When a (100) film of SmCoGe (about 11 Å thick) is calculated with GGA-PBEsol, the work function is 4.35 eV. When the SnGe2Te6(110) surface (C2/c, No. 15) (8.7 Å thin film) is calculated with HSE06 hybrid DFT (remark: doubtful), the work function is 5.39 eV. When the Ca4S3(11-20) surface (R-3m, No. 166) (9.9 Å thin film) is calculated with r2SCAN+D3(BJ)-ATM, the work function is 2.38 eV. When the Y3AgZn2(110) surface (P4/mmm, No. 123) (5.0 Å thin film) is calculated with WC, the work function is 2.53 eV. We ran r2SCAN meta-GGA on the Nb4CuGaC2(11-20) surface (P-6m2, No. 187) (6.2 Å thin film) and found that its work function is 3.43 eV. When the Zr2CoSi(010) surface (Pmc21, No. 26) (15.9 Å thin film) is calculated with GGA-PBEsol, the work function is 3.85 eV. We ran r2SCAN meta-GGA on the HfVGa(100) surface (P4/nmm, No. 129) (9.2 Å thin film) and found that its work function is 3.94 eV. When the (010) surface of Ca3Ni2Ga3 (C2/m) (6.1 Å film) is calculated with GGA-PBEsol, the work function is 3.59 eV. We ran HSE12 on the (11-20) surface of BaIrGa2 (R-3m) (8.6 Å film) and found that its work function is 3.22 eV. We ran r2SCAN meta-GGA on a (100) film of Sc4GeS3 (≈8 Å thick, Sc → In substitution at the outermost Sc sites) and found that its work function is 3.77 eV. When the ZrNiGa(10-10) surface (P-62m, No. 189) (17.7 Å thin film) is calculated with r2SCAN+SOC, the work function is 3.81 eV. When a (10-10) film of Mg6MnGa2 (around 14 Å in thickness, indices relative to the ordered structure's axes, outermost Ga exchanged for In) is calculated with DFT-LDA, the work function is 4.14 eV.